First-principles data

Formula  Space group  Functional  Result
Sr-Ca-Zn compound SrCa₂Zn  No. 63  r2SCAN  magnetisation 0.024 T; spin polarisation at Fermi level -6 %
V-Ni-In compound VNi₁₅In₄  No. 123  r2SCAN  magnetisation 0.13 T; spin polarisation at Fermi level -62 %
Fe-Pt-Cu compound Fe₃Pt₄Cu  No. 123  r2SCAN  magnetisation 1.15 T; spin polarisation at Fermi level -50 %
calcium cobalt zinc phosphide CaCoZnP  No. 129  r2SCAN  magnetisation 0.075 T; spin polarisation at Fermi level 33 %
lanthanum molybdenum oxide La₇Mo₇O₃₀  No. 148  r2SCAN+U  magnetisation 0.060 T
Sc-Zr compound Sc₅Zr  No. 38  r2SCAN  magnetisation 0.021 T; spin polarisation at Fermi level 2 %
Rb2EuCuCl6  I4/mmm  r2SCAN+rVV10  magnetisation 0.25 T; spin polarisation at Fermi level 100 %
potassium titanium chloride K₃TiCl₆  No. 14  r2SCAN+U+rVV10  magnetisation 0.044 T
Rb(O2)4  C2/m  r2SCAN+rVV10  magnetisation 0.26 T; spin polarisation at Fermi level -95 %
Zr-Mn-Rh compound ZrMnRh₂  No. 225  r2SCAN  magnetisation 0.90 T; spin polarisation at Fermi level 10 %
lithium cerium uranium selenide Li₃Ce₂USe₆  No. 12  r2SCAN  magnetisation 0.19 T
Pd3Zn  I4/mmm  r2SCAN  magnetisation 0.054 T; spin polarisation at Fermi level -25 %
W-Mn-Ir compound WMnIr₂  No. 123  r2SCAN  magnetisation 0.33 T; spin polarisation at Fermi level -6 %
PuBr2Cl6  C2/c  r2SCAN+rVV10  magnetisation 0.17 T
Sc-Bi compound Sc₅Bi₄  No. 87  r2SCAN+rVV10  magnetisation 0.023 T; spin polarisation at Fermi level -10 %
Mn-Pd-Au compound MnPd₂Au₉  No. 123  r2SCAN  magnetisation 0.27 T; spin polarisation at Fermi level -9 %
monoclinic LiV₂(PO₄)₃  -  r2SCAN+U  magnetisation 0.11 T
distrontium rhodate  No. 142  r2SCAN  magnetisation 0.12 T; spin polarisation at Fermi level -100 %
CoGeRuO₆  No. 163  r2SCAN+U  magnetisation 0.13 T; spin polarisation at Fermi level -100 %
potassium copper plutonium oxide K₄CuPu₃O₁₂  No. 229  r2SCAN  magnetisation 0.13 T; spin polarisation at Fermi level -21 %
CaPu₂B₁₀O₁₉  No. 5  r2SCAN+U  magnetisation 0.36 T
rubidium copper zinc fluoride Rb₃Cu₂ZnF₉  No. 164  r2SCAN  magnetisation 0.11 T; spin polarisation at Fermi level -100 %
V2Co3Rh3  Pmmm  r2SCAN  magnetisation 0.39 T; spin polarisation at Fermi level -75 %
thallium cerium fluoride Tl₅Ce₂F₁₂  No. 12  r2SCAN+U  magnetisation 0.031 T; spin polarisation at Fermi level 100 %
potassium sodium thorium fluoride K₂NaThF₈  No. 47  r2SCAN  magnetisation 0.059 T
barium chromium sulfide Ba₃CrS₅  No. 193  r2SCAN  magnetisation 0.013 T; spin polarisation at Fermi level 3 %
lanthanum cobalt gallium boride LaCo₂Ga₂B  No. 123  r2SCAN  magnetisation 0.23 T; spin polarisation at Fermi level 51 %
YbOSe  No. 129  r2SCAN  magnetisation 0.14 T; spin polarisation at Fermi level -91 %
KLiRhF6  P312  r2SCAN  magnetisation 0.086 T
K2Cr2VS6  C2/m  r2SCAN  magnetisation 0.34 T
Mn-Al compound Mn₅Al  No. 65  r2SCAN  magnetisation 0.28 T; spin polarisation at Fermi level -11 %
strontium aluminum fluoride SrAlF₆  No. 225  r2SCAN  magnetisation 0.078 T; spin polarisation at Fermi level -100 %